First-principles data

Crystal & Space group & Theory & Surface energy [J/m^2] \\
\hline
(101)-oriented LiSrB$_2$ surface & I4/mmm & r2SCAN+rVV10 & 0.38 \\